First-principles data

* MoTeS₄ (space group P2/m), +3% biaxial strain in the (100) plane, other dimensions held: HSEsol magnetic moment 0.33 μB per atom
* MnGa (space group P2₁3): SOGGA magnetic moment 1.01 μB per atom
* WCo₄Al₃ (space group I4/mmm): r²SCAN+rVV10 magnetic moment 0.38 μB per atom
* θ-MnN, +3% uniaxial strain along [110], other dimensions held: AM05 magnetic moment 0.00 μB per atom
* Ba₄FeCuO₆ (space group C2/m): r2SCAN magnetic moment 0.25 μB per atom
* NiGaO₃ (space group P6₃/mmc): r2SCAN magnetic moment 0.20 μB per atom
* D03 Fe3Ga (space group Fm-3m): LDA magnetic moment 1.48 μB per atom
* Sr2LaFe2RuO9 (space group P-3m1): HSE06 magnetic moment 0.87 μB per atom
* NiAu (space group R-3m): PBEsol magnetic moment 0.19 μB per atom
* MnCo4Ga3 (space group R-3m): r2SCAN magnetic moment 0.72 μB per atom
* Pd3FeAg2 (space group P4/mmm): HSE06 magnetic moment 0.68 μB per atom
* Co₃PtN (space group Pm3̄m), +2% biaxial strain in the (001) plane: HSE06 magnetic moment 1.24 μB per atom
* CsLiMnTe₂ (space group I4̄m2), +1.6% biaxial strain in the (001) plane, other dimensions held: LDA+U+SOC (remark: not the ground state) magnetic moment 1.00 μB per atom
* Cu₂PtNi (space group Pmmm), on the lattice of Ru2PtNi: PBEsol magnetic moment 0.02 μB per atom
* Mg3Mn2HgTe6 (space group P3m1): LDA+U (remark: not the ground state) magnetic moment 0.83 μB per atom
* MgLa₂FeO₆ (space group R3̄): PBEsol magnetic moment 0.20 μB per atom